Computed values

[DFT (r2SCAN)] intermetallic YPdSn [P-62m, No. 189]: plasma energy = 3.0 eV, root mean square Fermi speed = 0.47 ×10⁶ m/s, coupling weighted logarithmic mean phonon energy = 12 meV, coupling weighted root mean square phonon energy = 14 meV, lambda times mean square phonon energy = 39 meV², phonon energy below which half of lambda lies = 12 meV
[DFT (r2SCAN)] intermetallic SrNi2Al9 [P6/mmm, No. 191]: plasma energy = 4.2 eV, root mean square Fermi speed = 0.64 ×10⁶ m/s, states of both spins at Fermi level = 0.29 per eV per atom, electron phonon coupling lambda = 0.34, transport electron phonon coupling = 0.32, phonon energy below which half of the transport coupling lies = 23 meV
[DFT (r2SCAN)] intermetallic Zr4Al3 [P6/mmm, No. 191]: plasma energy = 3.9 eV, root mean square Fermi speed = 0.51 ×10⁶ m/s, coupling weighted logarithmic mean phonon energy = 20 meV, coupling weighted root mean square phonon energy = 22 meV, lambda times mean square phonon energy = 140 meV², phonon energy below which half of lambda lies = 19 meV
[DFT (r2SCAN)] cobalt aluminum germanide Co2Al2Ge [P-3m1, No. 164]: plasma energy = 4.8 eV, root mean square Fermi speed = 0.45 ×10⁶ m/s, coupling weighted logarithmic mean phonon energy = 24 meV, coupling weighted root mean square phonon energy = 27 meV, lambda times mean square phonon energy = 160 meV², phonon energy below which half of lambda lies = 25 meV
[DFT (r2SCAN)] Er2Rh3Si [R-3m]: plasma energy = 4.5 eV, root mean square Fermi speed = 0.52 ×10⁶ m/s, states of both spins at Fermi level = 0.49 per eV per atom, electron phonon coupling lambda = 0.49, transport electron phonon coupling = 0.47, phonon energy below which half of the transport coupling lies = 14 meV
[DFT (r2SCAN)] intermetallic MgTa3Ru4 [I4/mmm, No. 139]: plasma energy = 3.4 eV, root mean square Fermi speed = 0.38 ×10⁶ m/s, coupling weighted logarithmic mean phonon energy = 18 meV, coupling weighted root mean square phonon energy = 19 meV, lambda times mean square phonon energy = 160 meV², phonon energy below which half of lambda lies = 19 meV
[DFT (r2SCAN)] strontium rhodium boride SrRh2B2 [Fddd, No. 70]: plasma energy = 2.3 eV, root mean square Fermi speed = 0.43 ×10⁶ m/s, coupling weighted logarithmic mean phonon energy = 27 meV, coupling weighted root mean square phonon energy = 39 meV, lambda times mean square phonon energy = 310 meV², phonon energy below which half of lambda lies = 28 meV
[PBEsol + SOC] WMo [Cmmm]: plasma energy = 7.8 eV, root mean square Fermi speed = 0.85 ×10⁶ m/s, coupling weighted logarithmic mean phonon energy = 21 meV, coupling weighted root mean square phonon energy = 23 meV, lambda times mean square phonon energy = 180 meV², phonon energy below which half of lambda lies = 22 meV
[DFT (r2SCAN)] T2-V5SiB2: plasma energy = 3.1 eV, root mean square Fermi speed = 0.31 ×10⁶ m/s, states of both spins at Fermi level = 0.41 per eV per atom, electron phonon coupling lambda = 0.21, transport electron phonon coupling = 0.22, phonon energy below which half of the transport coupling lies = 34 meV
[DFT (r2SCAN)] niobium tin carbide MAX phase [P6_3/mmc, No. 194]: plasma energy = 5.5 eV, root mean square Fermi speed = 0.68 ×10⁶ m/s, coupling weighted logarithmic mean phonon energy = 23 meV, coupling weighted root mean square phonon energy = 34 meV, lambda times mean square phonon energy = 530 meV², phonon energy below which half of lambda lies = 21 meV
[DFT (r2SCAN)] ZrTa2Al4 [I4/mmm]: plasma energy (a) = 2.1 eV, plasma energy (c) = 2.3 eV
[DFT (r2SCAN)] BaMgAgGe2 [I-4m2]: plasma energy = 4.0 eV, root mean square Fermi speed = 0.74 ×10⁶ m/s, coupling weighted logarithmic mean phonon energy = 13 meV, coupling weighted root mean square phonon energy = 17 meV, lambda times mean square phonon energy = 70 meV², phonon energy below which half of lambda lies = 13 meV
[DFT (r2SCAN)] CaGe3 [I4/mmm]: plasma energy = 4.8 eV, root mean square Fermi speed = 0.72 ×10⁶ m/s, coupling weighted logarithmic mean phonon energy = 11 meV, coupling weighted root mean square phonon energy = 13 meV, lambda times mean square phonon energy = 170 meV², phonon energy below which half of lambda lies = 10 meV
[DFT (r2SCAN)] nickel zinc silicide Ni2Zn3Si [Fd-3m, No. 227]: plasma energy = 4.9 eV, root mean square Fermi speed = 0.63 ×10⁶ m/s, states of both spins at Fermi level = 0.29 per eV per atom, electron phonon coupling lambda = 0.28, transport electron phonon coupling = 0.29, phonon energy below which half of the transport coupling lies = 18 meV
[DFT (r2SCAN)] strontium palladium germanide SrPdGe3 [I4mm, No. 107]: plasma energy = 5.2 eV, root mean square Fermi speed = 0.82 ×10⁶ m/s, states of both spins at Fermi level = 0.32 per eV per atom, electron phonon coupling lambda = 0.51, transport electron phonon coupling = 0.50, phonon energy below which half of the transport coupling lies = 13 meV
[DFT (r2SCAN)] intermetallic PdAg2 [C2/m, No. 12]: plasma energy = 6.7 eV, root mean square Fermi speed = 1.00 ×10⁶ m/s, states of both spins at Fermi level = 0.28 per eV per atom, electron phonon coupling lambda = 0.09, transport electron phonon coupling = 0.08, phonon energy below which half of the transport coupling lies = 15 meV
[DFT (r2SCAN)] intermetallic LaZn5 [P6/mmm, No. 191]: plasma energy = 4.3 eV, root mean square Fermi speed = 0.60 ×10⁶ m/s, states of both spins at Fermi level = 0.36 per eV per atom, electron phonon coupling lambda = 0.55, transport electron phonon coupling = 0.51, phonon energy below which half of the transport coupling lies = 11 meV
[DFT (r2SCAN)] Ir2ZnB2 [I4/mmm]: plasma energy (a) = 3.4 eV, plasma energy (c) = 1.1 eV
[PBEsol + SOC] intermetallic LaPdAu4 [P-6m2, No. 187]: plasma energy (a) = 3.4 eV, plasma energy (c) = 4.9 eV
[PBEsol + SOC] epsilon-SnCu3 [Pmmn, No. 59]: plasma energy (a) = 7.6 eV, plasma energy (b) = 7.3 eV, plasma energy (c) = 7.1 eV
[DFT (r2SCAN)] samarium gold silicide SmAu2Si2 [I4/mmm, No. 139]: plasma energy = 5.2 eV, root mean square Fermi speed = 0.90 ×10⁶ m/s, coupling weighted logarithmic mean phonon energy = 12 meV, coupling weighted root mean square phonon energy = 20 meV, lambda times mean square phonon energy = 140 meV², phonon energy below which half of lambda lies = 11 meV
[DFT (r2SCAN)] intermetallic TaRh3Al2 [P4/mmm, No. 123]: plasma energy = 5.4 eV, root mean square Fermi speed = 0.73 ×10⁶ m/s, coupling weighted logarithmic mean phonon energy = 13 meV, coupling weighted root mean square phonon energy = 16 meV, lambda times mean square phonon energy = 85 meV², phonon energy below which half of lambda lies = 12 meV
[DFT (r2SCAN)] Sc3AlN [Pm-3m]: plasma energy = 3.1 eV, root mean square Fermi speed = 0.36 ×10⁶ m/s, coupling weighted logarithmic mean phonon energy = 30 meV, coupling weighted root mean square phonon energy = 34 meV, lambda times mean square phonon energy = 220 meV², phonon energy below which half of lambda lies = 28 meV
[DFT (PBEsol)] yttrium rhodium germanide YRh4Ge2 [Pnma, No. 62]: plasma energy = 2.0 eV, root mean square Fermi speed = 0.24 ×10⁶ m/s, states of both spins at Fermi level = 0.39 per eV per atom, electron phonon coupling lambda = 0.27, transport electron phonon coupling = 0.26, phonon energy below which half of the transport coupling lies = 13 meV